Calculated properties

| Compound | Space group | Case | Method | Remark | Electron effective mass m* [m_0] | observed |
|---|---|---|---|---|---|---|
| Al4PAs2Sb | Amm2, #38 | - | GGA-PBEsol | - | 0.29 | - |
| Mo2SSe3 | P3m1 | +1% biaxial strain in the (0001) plane | GFN1-xTB (tight binding) | doubtful: it relaxed to a cell whose proportions differ from the given one's by over 8% | 0.88 | - |
| YFeO3 | R-3, #148 | - | GGA-PBE | doubtful | 2.08 | - |
| Ba3ZrTi2O9 | Cmmm, #65 | ε = +1.6% along [100], all other strain components zero | GGA-PBE | doubtful: the result may have an error that comes from the set-up or the analysis | 0.69 | - |
| h-BN | - | at p = 2 GPa | GFN1-xTB (tight binding) | - | 0.57 | - |
| TaNbO5 | I4mm, #107 | - | WC | doubtful | 0.38 | - |
| Sc2InGaB2N6 | C2, #5 | - | GGA-PBEsol | - | 0.94 | - |
| TiGeSi2O8 | Imm2, #44 | using the SnGeSi2O8 cell parameters | GGA-PBEsol | - | 1.34 | - |
| CdSnO2 | P4/nmm, #129 | - | LDA | - | 0.51 | - |
| Ba2CaWO6 | I4/m | - | r²SCAN | - | 0.89 | - |
| Tl2TeCl6 | Fm-3m, #225 | uniaxial strain ∥ [001]: +2% | GLLB-SC | - | 0.51 | - |
| WTe2 | - | 2D sheet, -1.5% uniaxial strain along the shortest lattice vector | SCAN | - | 0.29 | - |
| W2Se3Te | P3m1, #156 | (0001)-plane biaxial strain: +1% | rev-vdW-DF2 | doubtful | 0.49 | - |
| Ti2N2ClBr | Pmm2, #25 | - | PBE+D2 | doubtful | 0.33 | - |
| Zn3SSe2 | P3m1, #156 | uniaxial strain ∥ [1-100]: +0.5% | GLLB-SC | - | 0.15 | - |
| Ba2SrSi6N2O12 | P3, #143 | - | GGA-PBEsol | - | 0.47 | - |
| TaSbO5 | P2/m, #10 | - | mBJ | - | 0.49 | - |
| CsRbF2 | P4/mmm | - | rSCAN | - | 0.43 | - |
| In2GaAlP4 | P-4m2, #115 | (001)-plane biaxial strain: +0.5% | r²SCAN | - | 0.15 | - |
| Cs4Au6S5 | P31m, #157 | - | PBEsol+D3(BJ) | doubtful: it relaxed to a cell whose proportions differ from the given one's by over 8% | 0.66 | - |
| rutile TiO2 | - | (001)-plane biaxial strain: -3% | GGA-PBE | doubtful | 0.88 | unstrained TiO2 (anatase, I41/amd): electron mass 1 m_e (smallest effective mass, slightly oxygen-deficient) |
| HfGeSi4N8 | I-4, #82 | uniaxial strain ∥ [001]: +0.5% | GGA-PBEsol | - | 0.51 | - |
| W4Se5Te3 | Cm, #8 | uniaxial strain ∥ [001]: +1.5% | PBE+D3(BJ) | - | 0.47 | - |
| CdSiAs2 | I-42d | on the lattice of ZnSiAs2 | GGA-PBE | - | 0.08 | - |